When HO2⁻ attack on the Ti-N bond of Ti(OH)3-NHTi(OH)3 in water, with the O-O bond of HO2⁻ kept intact (cluster model of an oxidised Ti nitride surface) (3 extra explicit H2O, [etchant] = 1 M, incoming ligand coordinates to the metal first) is calculated with ωB97M-V/C-PCM//B3LYP-D4 (remark: this method missed its lab check; includes the metal's uptake of water; the metal may hold too few waters; forms with a further bridge, which can be much lower, were left out), the ΔG(TS4) vs. separated reactants (Ti–N cleavage, 25 °C) is -111.7 kJ mol⁻¹ and the Gibbs free energy change from the separated reactants to the product complex at 25 °C is -182.7 kJ mol⁻¹.
We ran ωB97M-V/C-PCM//B3LYP-D4 on the aqueous cleavage of the Si-N bond of Si(OSiH3)2(NH2)-NHSiH3 (a cluster model of silicon oxynitride) by water (helped by NH3) (3 further explicit waters, etchant at 1 mol/L, associative path) (remark: this method missed its lab check) and found that its Gibbs free energy of the fourth transition state (H transfer) relative to the separated reactants at 25 °C is 63.0 kJ mol⁻¹, its Gibbs free energy change from the separated reactants to the fourth intermediate (an adduct) at 25 °C is 41.4 kJ mol⁻¹, its relative free energy ΔG of the Si–N bond-breaking transition state TS5 at 25 °C (separated reactants taken as zero) is 43.5 kJ mol⁻¹ and its Gibbs free energy change from the separated reactants to the product complex at 25 °C is -12.2 kJ mol⁻¹.
We ran ωB97M-V/C-PCM//B3LYP-D4 on the aqueous cleavage of the Si-O bond of Si(OSi(OH)3)F2-OSi(OH)3 (a cluster model of SiO2) by HF2⁻ (3 further explicit waters, etchant at 1 mol/L, associative path) (remark: this method missed its lab check) and found that its ΔG(TS4) vs. separated reactants (Si–O cleavage, 25 °C) is -2.6 kJ mol⁻¹ and its Gibbs free energy change from the separated reactants to the product complex at 25 °C is -27.0 kJ mol⁻¹.
We ran ωB97M-V/C-PCM//B3LYP-D4 on the aqueous cleavage of the Si-N bond of Si(NH2)3-NH2 (a cluster model of silicon nitride) by H3PO4 (4 further explicit waters, etchant at 1 mol/L, associative path) (remark: this method missed its lab check) and found that its G_rel (TS4, Si-O formation, 25 °C, zero at separated reactants) is -6.9 kJ mol⁻¹, its Gibbs free energy change from the separated reactants to the fourth intermediate (an adduct) at 25 °C is -86.3 kJ mol⁻¹, its Gibbs free energy of TS5 (H transfer) relative to the separated reactants at 25 °C is -61.9 kJ mol⁻¹, its G(fifth intermediate, adduct) − G(separated reactants) at 25 °C is -98.7 kJ mol⁻¹, its G_rel of the 6th TS (Si–N bond scission, T = 25 °C, zero at separated reactants) is -54.0 kJ mol⁻¹ and its Gibbs free energy change from the separated reactants to the product complex at 25 °C is -118.1 kJ mol⁻¹.
When the aqueous cleavage of the Ge-O bond of Ge(OH)3-OSiH3 (a cluster model of SiGe's oxide) by oxalic acid (3 further explicit waters, etchant at 1 mol/L, associative path) is calculated with ωB97M-V/SMD//B3LYP-D4 (remark: this method missed its lab check; in ωB97M-V/SMD it lies below a neighboring minimum, so is no barrier from that side), the Gibbs free energy of the fourth transition state (H transfer) relative to the separated reactants at 25 °C is 4.9 kJ mol⁻¹ and the Gibbs energy of the sixth transition state relative to the separated reactants, H transfer, 25 °C is 28.5 kJ mol⁻¹.
When the aqueous cleavage of the Si-O bond of SiF3-OAl(OH)3⁻ (a cluster model of a silicate of Al) by HF (3 further explicit waters, etchant at 1 mol/L, associative path) is calculated with PBE0-D3(BJ)/SMD//B3LYP-D4 (remark: this method missed its lab check; in ωB97M-V/SMD it lies below a neighboring minimum, so is no barrier from that side; includes the metal's uptake of water; the metal may hold too few waters; forms with a further bridge, which can be much lower, were left out), the Gibbs free energy of the fourth transition state (H transfer) relative to the separated reactants at 25 °C is -5.6 kJ mol⁻¹.
We ran PBE0-D3(BJ)/SMD//B3LYP-D4 on Si–N bond cleavage in SiF3-NHSi(CH3)3 (a cluster model of SiCN) by HF in aqueous solution (explicit solvation by 3 further H2O, 1 mol dm⁻³ etchant, by an associative mechanism) (remark: this method missed its lab check) and found that its free energy of the fourth transition state (Si–N bond breaking with hydrogen transfer) with respect to the isolated reactants at 25 °C is 18.4 kJ mol⁻¹ and its Gibbs free energy change from the separated reactants to the product complex at 25 °C is -72.1 kJ mol⁻¹.
When aqueous-phase Si–N bond cleavage by H2O, assisted by H3PO4, at the Si(NH2)2-NH linkage of the ring Si(NH2)2NH(SiH2NH)3 (cluster model of silicon nitride) (explicit solvation by 3 further H2O, 1 mol dm⁻³ etchant, by an associative mechanism) is calculated with PBE0-D3(BJ)/SMD//B3LYP-D4 (remark: this method missed its lab check; in ωB97M-V/SMD it lies below a neighboring minimum, so is no barrier from that side), the Gibbs free energy of the fourth transition state (H transfer) relative to the separated reactants at 25 °C is -31.5 kJ mol⁻¹.
When Si-Ge bond breaking by HF2⁻(aq) in SiGe modeled as a SiH2(GeH3)-GeH3 cluster (explicit solvation by 4 further H2O, 1 mol dm⁻³ etchant, by an associative mechanism) is calculated with LC-ωPBE-D3(BJ)/SMD//B3LYP-D4 (remark: this method missed its lab check; in ωB97M-V/SMD it lies below a neighboring minimum, so is no barrier from that side), the Gibbs free energy of the fourth transition state (H transfer) relative to the separated reactants at 25 °C is 78.7 kJ mol⁻¹.
We ran ωB97M-V/SMD//B3LYP-D4 on Si–N bond cleavage in Si(NH2)2(OH)-NHSiH3 (silicon nitride cluster model) via acid hydrolysis with aqueous H3O⁺ (explicit solvation by 2 further H2O, 1 mol dm⁻³ etchant, by an associative mechanism) (remark: this method missed its lab check) and found that its G_rel of the 4th TS (2 hydrogen transfers, 25 °C, zero at separated reactants) is -16.1 kJ mol⁻¹, its Gibbs free energy change from the separated reactants to the fourth intermediate (an adduct) at 25 °C is -86.7 kJ mol⁻¹, its relative free energy ΔG of the Si–N bond-breaking transition state TS5 at 25 °C (separated reactants taken as zero) is -70.3 kJ mol⁻¹ and its Gibbs free energy change from the separated reactants to the product complex at 25 °C is -122.3 kJ mol⁻¹.
When the breaking of the Si-N bond of the SiN_x model cluster SiF3-NHSi(NH2)3 by the HF/H3O⁺ pair in water (associative route in 1 M pre-associated etchant with 3 extra explicit solvent waters) is calculated with ωB97M-V/C-PCM//B3LYP-D4 (remark: this method missed its lab check; in ωB97M-V/SMD it lies below a neighboring minimum, so is no barrier from that side), the Gibbs free energy of the fourth transition state (H transfer) relative to the separated reactants at 25 °C is -88.2 kJ mol⁻¹.